DFT results

We ran DD-r2SCAN on the Sn–Al complex (Sn_Si–Al_Si) in α-quartz silicon dioxide [P3₂21] (net spin moment: 0 μB for charge -1, 1 μB for charge -2) (remark: the same atoms are lower as another defect; the pair isn't bound at some charges; such values missed their lab check) and found that its relaxation energy in charge state -1, from the equilibrium geometry of charge state -2 is 2.21 eV, its S (q = -1, from the q = -2 geometry) is 92, its effective phonon energy ħΩ in charge state -1, along the -1/-2 configuration coordinate is 21 meV, its relaxation energy in charge state -2, from the equilibrium geometry of charge state -1 is 1.81 eV, its S (q = -2, from the q = -1 geometry) is 56 and its effective phonon energy ħΩ in charge state -2, along the -1/-2 configuration coordinate is 28 meV. When the N–N complex (N_O–N_O) in monoclinic hafnia [P2₁/c] (first O site 3-coordinate by Hf, mean 2.08 Å, second O site 3-coordinate by Hf, mean 2.08 Å, spin-only moments 0 μB (charge 0) and 1 μB (charge -1), charge -1 in a higher-lying local minimum) is calculated with HISS (remark: it has rearranged away from the named sites; one charge is never the lowest (negative U); such values missed their lab check), the relaxation energy in charge state 0, from the equilibrium geometry of charge state -1 is 1.41 eV, the S (q = 0, from the q = -1 geometry) is 48, the effective phonon energy ħΩ in charge state 0, along the 0/-1 configuration coordinate is 25 meV, the relaxation energy in charge state -1, from the equilibrium geometry of charge state 0 is 1.19 eV, the S (q = -1, from the q = 0 geometry) is 40 and the effective phonon energy ħΩ in charge state -1, along the 0/-1 configuration coordinate is 25 meV. When C at an interstitial site (Cᵢ) in m-zirconium dioxide (total magnetization (μB): 1 for q = +3, 0 for q = +2, metastable minimum for q = +2) is calculated with HISS (remark: one charge is never the lowest (negative U); such values missed their lab check), the relaxation energy in charge state +3, from the equilibrium geometry of charge state +2 is 1.99 eV, the S (q = +3, from the q = +2 geometry) is 42, the effective phonon energy ħΩ in charge state +3, along the +3/+2 configuration coordinate is 44 meV, the relaxation energy in charge state +2, from the equilibrium geometry of charge state +3 is 1.90 eV, the S (q = +2, from the q = +3 geometry) is 36 and the effective phonon energy ħΩ in charge state +2, along the +3/+2 configuration coordinate is 49 meV. When the Mg–B complex (Mg_Si–B_C) in 4H-silicon carbide [P6₃mc] (C(h) and Si(h) sites, total moment 0 μB at q = +3 and 1 μB at q = +2, metastable geometry at q = +2) is calculated with HSE06 hybrid DFT (remark: it has rearranged away from the named sites; the same atoms are lower as another defect; one charge is never the lowest (negative U); such values missed their lab check), the relaxation energy in charge state +3, from the equilibrium geometry of charge state +2 is 0.51 eV, the S (q = +3, from the q = +2 geometry) is 9.9, the effective phonon energy ħΩ in charge state +3, along the +3/+2 configuration coordinate is 46 meV, the relaxation energy in charge state +2, from the equilibrium geometry of charge state +3 is 0.48 eV, the S (q = +2, from the q = +3 geometry) is 9.4 and the effective phonon energy ħΩ in charge state +2, along the +3/+2 configuration coordinate is 46 meV. We ran DD-r2SCAN on C on O's site next to interstitial H in beta-Ga2O3 [C2/m] (on the O site with 3 Ga neighbours at a mean 1.91 Å, net spin 1 μB at charge +2 and 0 μB at charge +1, in a metastable form at charge +1) (remark: it has rearranged away from the named sites; one charge is never the lowest (negative U); such values missed their lab check) and found that its relaxation energy in charge state +2, from the equilibrium geometry of charge state +1 is 1.64 eV, its S (q = +2, from the q = +1 geometry) is 38, its effective phonon energy ħΩ in charge state +2, along the +2/+1 configuration coordinate is 39 meV, its relaxation energy in charge state +1, from the equilibrium geometry of charge state +2 is 2.12 eV, its S (q = +1, from the q = +2 geometry) is 42 and its effective phonon energy ħΩ in charge state +1, along the +2/+1 configuration coordinate is 47 meV. When an As dopant on an O site (As_O) in bixbyite indium(III) oxide [Ia-3] (total magnetization (μB): 0 for q = +5, 1 for q = +4, metastable minimum for q = +5) is calculated with r2SCAN meta-GGA (remark: it has rearranged away from the named sites; one charge is never the lowest (negative U); an unsure charge correction; from an extrapolated curve; such values missed their lab check), the relaxation energy in charge state +4, from the equilibrium geometry of charge state +5 is 1.73 eV. We ran DD-r2SCAN on the vacancy–B complex (Vac_As–B_Ga) in GaAs (gallium(III) arsenide) (net spin moment: 0 μB for charge +3, 1 μB for charge +2) (remark: one charge is never the lowest (negative U); such values missed their lab check) and found that its relaxation energy in charge state +3, from the equilibrium geometry of charge state +2 is 0.45 eV, its S (q = +3, from the q = +2 geometry) is 36, its effective phonon energy ħΩ in charge state +3, along the +3/+2 configuration coordinate is 12 meV, its relaxation energy in charge state +2, from the equilibrium geometry of charge state +3 is 0.19 eV, its S (q = +2, from the q = +3 geometry) is 18 and its effective phonon energy ħΩ in charge state +2, along the +3/+2 configuration coordinate is 10 meV. We ran r2SCAN meta-GGA on the Hf–C complex (Hf_Si–C_Si) in β-silicon nitride (net spin moment: 0 μB for charge -2, 1 μB for charge -3) (remark: it has rearranged away from the named sites; such values missed their lab check) and found that its relaxation energy in charge state -2, from the equilibrium geometry of charge state -3 is 0.86 eV, its S (q = -2, from the q = -3 geometry) is 13, its effective phonon energy ħΩ in charge state -2, along the -2/-3 configuration coordinate is 60 meV, its relaxation energy in charge state -3, from the equilibrium geometry of charge state -2 is 0.80 eV, its S (q = -3, from the q = -2 geometry) is 12 and its effective phonon energy ħΩ in charge state -3, along the -2/-3 configuration coordinate is 58 meV. When Ir on Zn's site in wurtzite ZnO [P63mc] (net spin 1 μB at charge +2 and 2 μB at charge +1) is calculated with r2SCAN meta-GGA (remark: from an extrapolated curve; such values missed their lab check), the relaxation energy in charge state +1, from the equilibrium geometry of charge state +2 is 0.91 eV and the S (q = +1, from the q = +2 geometry) is 35. When a Cl dopant on a N site (Cl_N) in AlN (aluminum nitride) (net spin moment: 0 μB for charge 0, 1 μB for charge -1) is calculated with DD-r2SCAN (remark: such values missed their lab check), the relaxation energy in charge state 0, from the equilibrium geometry of charge state -1 is 0.81 eV, the S (q = 0, from the q = -1 geometry) is 14, the effective phonon energy ħΩ in charge state 0, along the 0/-1 configuration coordinate is 48 meV, the relaxation energy in charge state -1, from the equilibrium geometry of charge state 0 is 0.74 eV, the S (q = -1, from the q = 0 geometry) is 13 and the effective phonon energy ħΩ in charge state -1, along the 0/-1 configuration coordinate is 49 meV. We ran HISS on the Pt–Bi complex (Pt_Si–Bi_Si) in Si (silicon) (net spin moment: 0 μB for charge +1, 1 μB for charge 0) (remark: the spin is unsure; such values missed their lab check) and found that its relaxation energy in charge state +1, from the equilibrium geometry of charge state 0 is 0.29 eV and its relaxation energy in charge state 0, from the equilibrium geometry of charge state +1 is 0.19 eV. When a Ti dopant on a Hf site (Ti_Hf) in ordered Hf₀.₅Zr₀.₅O₂ [Pc] (net spin moment: 0 μB for charge 0, 1 μB for charge -1) is calculated with DD-r2SCAN (remark: such values missed their lab check), the relaxation energy in charge state 0, from the equilibrium geometry of charge state -1 is 1.10 eV, the S (q = 0, from the q = -1 geometry) is 21, the effective phonon energy ħΩ in charge state 0, along the 0/-1 configuration coordinate is 46 meV, the relaxation energy in charge state -1, from the equilibrium geometry of charge state 0 is 1.16 eV, the S (q = -1, from the q = 0 geometry) is 24 and the effective phonon energy ħΩ in charge state -1, along the 0/-1 configuration coordinate is 42 meV.